HSE06 predicts that CaPdAl6 (P4/mmm) has an elastic tensor component C33 of 110.9 GPa, an elastic tensor component C44 of 52.58 GPa, a VRH Poisson's ratio of 0.291, an aggregate compressional wave velocity VP of 6.303 km/s, an aggregate shear-wave velocity VS of 3.423 km/s and a ΘD (elastic) of 423.7 K. r2SCAN0 predicts that H3Na2Rb (Immm, orthorhombic) (under uniaxial strain of +0.75% in the [001] direction) has a V/N of 18 A^3/atom. SevenNet-0 (machine-learned potential) predicts that BiOS2Sb (Ima2, orthorhombic) has a V/N of 23 A^3/atom. PET-OMat-S (machine-learned potential) predicts that cubic Th3P4-type N4Ti3 has a VRH shear modulus G of 83.08 GPa, a Hill-averaged Young's modulus of 209.7 GPa, an elastic tensor component C11 of 242.5 GPa, an elastic tensor component C12 of 99.23 GPa, an elastic tensor component C44 of 91.74 GPa and a VRH Poisson's ratio of 0.262.